Calculated properties

wurtzite GaN containing 16.7 at.% gadolinium relative to total cations, (0001)-oriented film at -2% biaxial strain, single Ga40Gd8N48 special quasirandom structure, lowest unconstrained polarization-switching path found for 48 formula units | r²SCAN (remark: not checked against measurements) | polarization switching barrier: 91.0 meV per formula unit